Computed values

* tetragonal Pt₅AuP (No. 123): PET-OMat-S (machine-learned potential) C44 33.34 GPa, Poisson's ratio (Hill) 0.407, polycrystalline longitudinal elastic wave velocity vl 3.794 km s⁻¹, polycrystalline shear wave velocity 1.499 km s⁻¹, Debye characteristic temperature from elastic data 201.2 K
* tetragonal Zr₄CrC₂N₃ (No. 107): HSE06 hybrid DFT (remark: not the ground state) DOS within ~0.2 eV of EF 0.185 states/eV per atom, spin polarisation near the Fermi level -0.84 %, largest on-site spin moment 2.640 Bohr magnetons
* trigonal RaAs₂O₆ (No. 162), +0.8% uniaxial strain along [1-100]: TPSS computed minimum vertical band gap 3.972 eV
* SrSnF6 (R-3): r2SCAN meta-GGA mean atomic volume 20.9 A^3/atom
* NbTa2Ge2Si4 (Fmm2): PET-OMAD-S (machine-learned potential) incompressibility 162 GPa
* hexagonal TiZnSn (No. 194): DFT-LDA (remark: doubtful) mean atomic volume 16.8 A^3/atom
* hexagonal SnSiMn₆Ge₄ (No. 191): MACE-MPA-0 (machine-learned potential) incompressibility 96 GPa
* LaIr2AsSi (I4mm): rMS-RPBEl heat of formation -0.87 eV per atom
* tetragonal CdNbPt₂ (No. 123): DFT (PBEsol) heat of formation -0.56 eV per atom
* orthorhombic CsCN (No. 59): r2SCAN+SOC conduction-band effective mass 0.96 mₑ
* orthorhombic C₂Cl₄N₃Sb (No. 63): DFT-LDA conduction-band effective mass 0.79 mₑ
* tetragonal MgSnSe₂ (No. 129): N12-SX computed band-gap energy 0.56 eV
* orthorhombic RuSiO₄ (No. 65): BEEF-vdW incompressibility 249 GPa
* orthorhombic SiSe₂ (No. 20): DFT (PBEsol) conduction-band effective mass 1.02 mₑ
* rhombohedral SnBiSe₃ (No. 148), +1.6% biaxial strain in the (0001) plane, other dimensions held: HSE06+D3 mean NN distance 2.641 Å, min. Bi–1NN distance 2.967 Å, longest center-to-vertex distance in the Bi coordination polyhedron 3.022 Å
* monoclinic C₄H₃P₃ (No. 7): r2SCAN+D3(BJ) computed minimum vertical band gap 1.953 eV